We ran r²SCAN ΔSCF on r²SCAN+rVV10 geometries on an O atom (in C2H7OSi; bonded to H and Si, and to Al of the surface) of reacted SiMe3(OH) (split into C2H7OSi (on Al and O) and CH3 (on Al)) on clean α-Al2O3(0001) surface (coverage 0.73 per nm²) (remark: not checked against measurements; other products may be lower) and found that its core-level O 1s binding-energy shift (relative to O bonded to H and Si in gaseous SiMe3(OH)) is 1.09 eV, its initial-state part of the O 1s shift (relative to O bonded to H and Si in gaseous SiMe3(OH)) is 2.18 eV and its final-state (screening) part of the O 1s shift (relative to O bonded to H and Si in gaseous SiMe3(OH)) is -1.09 eV.
We ran CCSD(T)//ωB97X-D3(BJ) on the gas-phase dissociative ionization e⁻ + PO2H → P(O)H + O⁺ + 2 e⁻ (remark: not checked against measurements) and found that its thermochemical threshold at 0 K is 19.25 eV.
When antisite silicon on the palladium sublattice (SiPd) in palladium monosilicide (Pnma) is calculated with r²SCAN + dilute-defect thermodynamics (remark: not checked against measurements), the effective E_f of the defect in stoichiometric material at low T is 1.39 eV.
We ran HSE06 on r²SCAN geometries on an O atom (bonded to 2 Ga and 1 Zn; 3.80 Å from the defect) at an O vacancy (charge +2; the missing O was bonded to 3 Ga; nearest metals Ga at 2.2 Å, Ga at 2.2 Å, Ga at 2.8 Å, Ga at 3.3 Å and Zn at 3.4 Å) in amorphous oxide of Ga and Zn in the atomic ratio 2:1 (remark: such values missed their lab check; a learned potential made the glass; includes a lasting rearrangement of the glass; the sign means little, as η is near 1) and found that its ¹⁷O quadrupole coupling constant (C_Q) is 4.55 MHz.
When wurtzite AlN with Zn on 16.7% of the cation sites and Hf on 16.7% of the cation sites ((0001) film at -3% biaxial strain, one quasi-random Al32Zn8Hf8N48 cell) is calculated with r²SCAN+rVV10, the volume/cation is 21.82 Å^3, the unit-cell c/a ratio is 1.664, the ⟨u⟩ is 0.3749 and the σ_in-plane, mean (+ tensile, − compressive) is -11.6 GPa.
When the gas-phase dissociation Mo(NtBu)H → Mo(NtBu) + H is calculated with B2GP-PLYP-D3(BJ)//ωB97X-D3(BJ) (remark: not checked against measurements; a ground state's spin is unsure; spin-contaminated), the 0 K bond dissociation energy is 2.91 eV.
When wurtzite-type Al0.75Sc0.25N with gallium substituted on 8.33% of the cation sites ((0001) film at +3% biaxial strain, one quasi-random Al32Sc12Ga4N48 cell, uniform polarization reversal through the layered hexagonal structure) is calculated with r²SCAN+rVV10, the transition-state volume per cation is 20.87 Å^3, the c/a ratio at the transition state is 1.317 and the calculated electronic band gap (at the transition state) is 2.16 eV.
When the gas-phase ion-pair formation e⁻ + HNEt2 → NHEt⁺ (rearranged) + C2H5⁻ + e⁻ (parent molecule: diethylamine) is calculated with ωB97M-V//ωB97X-D3(BJ) (remark: not checked against measurements), the thermochemical threshold at 0 K is 8.97 eV.
We ran r²SCAN+rVV10 on HCl adsorbed on bare TiN(111), ending in Ti (coverage 1.08 per nm², reacted: split into Cl (on Ti) and H (on Ti), 1 Cl-H bond opened) (remark: this method missed its lab check; the slab's magnetism is unchecked; the slab's magnetism is probably much exaggerated; other products may be lower) and found that its adsorption energy of the reacted state relative to the gas-phase molecule (negative if exothermic) is -4.48 eV.
When the gas-phase dissociative ionization e⁻ + SnF4(NCMe) → SnF4 + MeCN⁺ + 2 e⁻ (NCMe: acetonitrile) is calculated with B2GP-PLYP-D3(BJ)//ωB97X-D3(BJ) (remark: not checked against measurements), the thermochemical threshold at 0 K is 12.85 eV.
We ran HSE06 on a regular Zn-O bond near the interface of amorphous HfO2 on amorphous InGaZnO4 (0.4 Å into the amorphous HfO2 from interface 1, total charge 0, reaction: Zn-O + H2 → Zn-H + H-O) (remark: one path at one site in one model; the reactants have a lower arrangement; not checked against measurements) and found that its energy of the initial state with respect to the neutral site plus free H2 is 1.50 eV.
We ran CCSD(T)//ωB97X-D3(BJ) on the formation of the CHBr⁺/I⁻ ion pair in electron collisions with free CHBrI molecules (remark: not checked against measurements) and found that its thermochemical threshold at 0 K is 8.36 eV.
We ran detailed balance with unit sticking on optB88-vdW//rev-vdW-DF2 on BH2OH adsorbed on the Mo (111) facet (remark: the same calculation in rev-vdW-DF2 missed its lab check on binding energies) and found that its log10 of the thermal desorption rate constant k_des in s⁻¹ at 200 °C is -1.5, its log10 of the thermal desorption rate constant k_des in s⁻¹ at 300 °C is 1.8 and its log10 of the thermal desorption rate constant k_des in s⁻¹ at 400 °C is 4.0.
When AlH2F adspecies on the Al termination of Al3Ta(110) is calculated with detailed balance with unit sticking on optB88-vdW//rev-vdW-DF2 (remark: the same calculation in rev-vdW-DF2 missed its lab check on binding energies), the log10 of the thermal desorption rate constant k_des in s⁻¹ at 200 °C is -3.3, the log10 of the thermal desorption rate constant k_des in s⁻¹ at 300 °C is 0.2 and the log10 of the thermal desorption rate constant k_des in s⁻¹ at 400 °C is 2.7.
When the nearest metal to an H on metal at interstitial H (charge -1) in amorphous oxide of In and Zn in the atomic ratio 2:1 is calculated with LAK on r²SCAN geometries (remark: such values missed their lab check; a learned potential made the glass; most sites probably have a lower form), the mean absolute ⁶⁷Zn quadrupolar coupling constant C_Q over 4 sites where that atom is Zn is 19.9 MHz, the minimum magnitude of the ⁶⁷Zn quadrupolar coupling constant C_Q over 4 sites where that atom is Zn is 16.5 MHz, the largest absolute ⁶⁷Zn quadrupole coupling constant C_Q among 4 sites occupied by Zn is 23.3 MHz and the 1σ dispersion in the magnitude of C_Q (e²qQ/h) for ⁶⁷Zn over 4 zinc sites is 2.8 MHz.
When the gas-phase reaction Ru(chd)(CO)2 + Si(OH)2(OSiH3)2 → RuH(OSi(OH)(OSiH3)2)(chd)(CO)2 (second reactant: a molecular model of a geminal silanol; surface modeled: silica; chd: 1,3-cyclohexadiene) is calculated with r²SCAN-D4//ωB97X-D3(BJ) (remark: not checked against measurements), the activation enthalpy ΔH‡ at 298 K for the singlet pathway from isolated reactants is 56.5 kJ/mol.